1. trigonal selenium (P3221), -3.6% biaxial strain in the (0001) plane, other dimensions held: PBE+D3(BJ) mean in-plane stress, positive in tension -2.264 GPa